First-principles data

Ru replacing Cu at the coincident-site interface formed by Al-terminated θ-CuAl2(001) and O-terminated α-quartz SiO2(0001), substituting for Cu 2.3 Å from the interface plane, one solute atom per 1.08 nm², matched at 3:5 surface cells, rotated by 15°, SiO2 strained by 3.5% and -0.4%; DFT (r2SCAN) (remark: not checked against measurements; an idealized interface, with no sites tried inside the SiO2; the partner has distorted); energy change on moving the solute from a substitutional site in bulk CuAl2 to the segregation site 0.13 eV
Mn_Cu substitutional defect at the coincidence interface of θ-CuAl2(001) terminated by Al and two graphene layers, a single solute atom per 1.08 nm², 3:20 in-plane cell ratio, misoriented by 15°, graphene strained 3.5%/-0.4%; rev-vdW-DF2 (remark: not checked against measurements; an idealized interface, with no sites tried inside the graphene); min E_seg vs. substitutional solute in bulk CuAl2 (E_seg < 0: segregation favored) 0.18 eV
substitutional Ge on Al sites at the (101)[010] symmetric tilt grain boundary of θ-phase CuAl2, solute swapped for an Al atom 3.5 Å from the plane of the boundary, one per 0.92 nm² of boundary area; DFT (r2SCAN) (remark: not checked against measurements; a lower structure of the clean boundary exists); energy change on moving the solute from a substitutional site in bulk CuAl2 to the segregation site -0.05 eV
P substituting for Cu at the metastable form of the coincidence interface of Al-terminated θ-CuAl2(001) with N-terminated WC-type TaN(0001), substituting on the most compressed Cu site, one solute atom per 1.08 nm², matched at 3:15 surface cells, rotated by 15°, TaN strained by 0.1% and -3.7%; DFT (r2SCAN) (remark: not checked against measurements; an idealized interface, with no sites tried inside the TaN; the clean interface may be only metastable; a lower structure may exist); energy change on moving the solute from a substitutional site in bulk CuAl2 to the segregation site -0.50 eV